{"compound": "CsPbBr2I", "space_group": "P4/mmm", "system": "-0.8% biaxial strain in the (100) plane", "method": "PET-OMat-S (machine-learned potential)", "volume [Å³/atom]": 45.7}
{"compound": "NaLaSn2O6", "space_group": "P4/mmm", "method": "DFT-PBEsol", "calculated electronic band gap [eV]": 1.60}
{"compound": "NbMoTe4", "system": "sheet", "method": "PET-OMat-S (machine-learned potential)", "ΔEf [eV per atom]": -0.36}
{"compound": "W2MoReSe8", "space_group": "Pm", "system": "+1.2% uniaxial strain along [100]", "method": "PBE+D3(BJ)", "DOS within ~0.4 eV of EF [states/eV per atom]": 0.308, "strain energy [meV per atom]": 1.600, "uniaxial stress σ (positive in tension) [GPa]": 2.161}